DFT results

When a Br-on-Se substitution (Br_Se) (5-fold site) in In6IrSe2S (space group P1) (1-in-6 replacement) is calculated with SG4 (remark: doubtful: the average over energy may be far from the value at the Fermi level itself, and can even change the other way), the density of states within about 0.4 eV of the Fermi level is 0.194 states/eV per atom.

Experimentally, bulk SnS (orthorhombic, Pnma) has a smallest direct gap of 1.3 eV (bulk). We ran HSE06 on the (001) surface of SnS (space group P212121) (13.9 Å film) and found that its computed smallest direct gap is 1.634 eV.